Simulation summary

Sc6OsZn5 (Cmmm); r2SCAN meta-GGA; ρλ along the worst axis: 19.0 ×10⁻¹⁶ Ω m²
Mg4RhPd2 (Cmmm); r2SCAN meta-GGA; ρλ along the worst axis: 16.2 ×10⁻¹⁶ Ω m²